When BaNiO5PdY in P4mm is calculated with PET-OMat-S (machine-learned potential), the bulk modulus is 121 GPa. We ran MS1 on MgCdS2 in P3m1 and found that its calculated smallest direct gap is 2.520 eV. We ran BEEF-vdW on KLuTe2 in R-3m and found that its calculated smallest direct gap is 2.420 eV. When Ag2Ga2STe3 in P1 is calculated with HSE06 hybrid DFT, the calculated band gap is 1.39 eV. We ran DFT (PBEsol) on GaN2Sb in R-3m and found that its volume is 12.2 Å³/atom. We ran HSE06 hybrid DFT on Ba4BiO8Y in Cmmm (constrained to the Ba4YSbO8 lattice) and found that its mean distance to the nearest neighbour is 2.233 Å and its mean distance from the Bi site to its 6 nearest neighbours is 2.067 Å. We ran r2SCAN meta-GGA on AuMnPd4 in P-1 and found that its calculated band gap is 0.00 eV. When HfPo in F-43m is calculated with DFT (PBEsol), the energy of formation is 0.73 eV/atom. When Ca3FeNb2O9 in P-3m1 is calculated with DFT (PBEsol), the density of states within about 0.4 eV of the Fermi level is 0.160 states/eV per atom, the spin polarisation near the Fermi level is -86.22 % and the largest spin moment on one atom is 3.567 μB. When TlCdSbBr6 in P312 is calculated with HSE06 hybrid DFT, the calculated smallest direct gap is 3.448 eV and the hole mass (harmonic mean over directions) is 1.551 m_e. We ran HSE06 hybrid DFT on BaClS in C2/m and found that its energy of formation is -2.07 eV/atom. When GaHg2NaS4 in Ama2 is calculated with r2SCAN meta-GGA (remark: doubtful: it includes the strain energy of another functional's geometry), the energy of formation is -0.65 eV/atom.